Simulation summary

- 4H-SiC in P63mc, carbon–phosphorus complex (C_i–P_Si), 4H polytype, charge +1, spin 1, on the hexagonal site of Si, about Cs symmetry, nucleus: C with 1 C at 1.36 Å and 2 Si at 1.79 Å, part of the defect and with the most spin: HSE06 carbon-13 contact hyperfine coupling 20.0 MHz, dipolar ¹³C hyperfine coupling constant T (A∥ = a_iso + 2T) 27.6 MHz, N↑ − N↓ in the atom's Voronoi cell 0.701 electrons, s-projected spin magnetization within the atom's PAW sphere 0.018 electrons, integrated p spin density inside the atomic PAW sphere 0.376 electrons